DFT results

hydroxylated monoclinic HfO2(-111) slab with a terminal OH density of 2.3 nm⁻² and a bridging OH density of 2.3 nm⁻², full inhibitor layer of (dimethylamino)trimethylsilane (bound by SiMe3(NMe2) + H* → SiC3H9* + C2H7N), 1.31 nm² periodic slab, molecular surface concentration 3.1 nm⁻²; r2SCAN+rVV10 (remark: this method missed its lab check on layers' densities and losses); mean per-molecule reaction energy (ΔE): -1.02 eV
bare TiN(100), full inhibitor layer of (dimethylamino)dimethyl(octyl)silane (bound by SiMe2(nOct)(NMe2) → SiC12H28N* + ½ H2), 1.78 nm² cell, 1.1 molecules per nm²; r2SCAN+rVV10 (remark: this method missed its lab check on layers' densities and losses; this layer may not form); mean per-molecule reaction energy (ΔE): -1.31 eV
clean Mo(110), full inhibitor layer of 1-hexene (bound by BuCHCH2 → BuCHCH2*), 1.54 nm² periodic slab, molecular surface concentration 3.3 nm⁻²; r2SCAN+rVV10 (remark: this method missed its lab check on layers' densities and losses; another form of the layer is likelier); mean per-molecule reaction energy (ΔE): -2.13 eV
bare cubic TaN(100), distorted, full inhibitor layer of aniline (bound by aniline → C6H6N* + ½ H2), 1.54 nm² cell, 3.9 molecules per nm²; optB88-vdW//r2SCAN+rVV10 (remark: r2SCAN+rVV10 missed its lab check on layers' densities and losses; its electronic state is in doubt); mean per-molecule reaction energy (ΔE): -1.88 eV
clean Cu(111), full inhibitor layer of dichlorodimethylsilane (bound by SiMe2Cl2 → SiC2H6Cl* + Cl*), 1.48 nm² periodic slab, molecular surface concentration 2.0 nm⁻²; RPBE//r2SCAN+rVV10 (remark: r2SCAN+rVV10 missed its lab check on layers' densities and losses; this layer may not form); mean per-molecule reaction energy (ΔE): 0.70 eV